Computed values

HSE06 gives ordered Zn0.75Hg0.25Se in Cm (remark: doubtful: it includes the strain energy of another functional's geometry) a ΔE_mix vs. P63mc ZnSe and P63mc HgSe of 17.59 meV per atom.